First-principles data

Formula, Symmetry, System, Theory, Remark, Result
hexagonal GaAlNi6Si4, P6/mmm, -, PBEsol+SOC, -, average DOS within approximately ±0.4 eV of the Fermi level 0.357 states/eV per atom
MnPb4, Fmmm, -, PBEsol+SOC, not the ground state, average DOS within approximately ±0.4 eV of the Fermi level 0.645 states/eV per atom; largest on-site spin moment 3.281 Bohr magnetons; largest single-atom μ_orb (magnitude) 0.151 Bohr magnetons
AgSn2InTe4, P2/m, -, r2SCAN, -, average DOS within approximately ±0.4 eV of the Fermi level 0.353 states/eV per atom
trigonal Nb2CN, P-3m1, ε_biax = +0.75% in the (10-10) plane, PBEsol, -, average DOS within approximately ±0.4 eV of the Fermi level 0.400 states/eV per atom; ΔE vs. the undeformed cell 2.328 meV per atom; half-trace of the in-plane stress tensor (compression negative) 4.812 GPa